Simulation summary

Calculations on an O vacancy with added H and OH near the interface of SiO2 on the polar faces of 4H-SiC (0.9 Å into the amorphous SiO2 from interface 1, the Si face, (0001), of 4H-SiC against SiO2) with HISS (remark: one site in one model; one charge is only metastable; a lower structure may be missing; the same calculation in HSE06 missed its lab check) yield a thermodynamic transition level ε(0/-1) relative to the 4H-SiC valence band maximum of 4.09 eV, a thermodynamic transition level ε(0/-2) relative to the 4H-SiC valence band maximum of 4.05 eV and a thermodynamic transition level ε(-1/-2) relative to the 4H-SiC valence band maximum of 4.01 eV.